{"formula": "β-Si3N4(0001) with 6.0 OH and 6.0 NH per nm²", "case": "recoil ejection of NH from the surface, kick along the outward normal to the group NH as a whole, which has 2 N-Si bonds to the surface and whose N lies 1.35 Å below the highest atom, 1.50 nm² cell at 0 K", "xc": "r2SCAN meta-GGA", "mean length of its N-Si bonds to the surface (before the kick) [Å]": 1.73, "N-H bond length within the group (before the kick) [Å]": 1.02, "total Bader charge of the group before recoil [e]": -1.52, "Bader charge on the kicked N atom before the kick [e]": -2.00, "avg. Bader charge (bonded Si neighbors, pre-kick) [e]": 3.09}